DFT results

zinc-blende InSb [F-43m], Mo on In's site / DD-RSH-CAM / shortest Mo–Sb separation, defect charge 0: 2.71 Å / Mo off-site displacement, q = 0: 0.05 Å